Calculated properties

Within r2SCAN+rVV10//rev-vdW-DF2, Ta2Cl10(s) (molecular crystal, space group C2/m, 3 formula units per primitive cell) (remark: the same calculation in rev-vdW-DF2 missed its lab check on differences between like compounds; melting and decomposition are ignored) is found to have a base-10 logarithm of the vapor pressure in Pa at 25 °C of -0.1, a base-10 logarithm of the vapor pressure in Pa at 75 °C of 2.1, a base-10 logarithm of the vapor pressure in Pa at 125 °C of 3.7 and a sublimation point at 1 Torr of 350 K.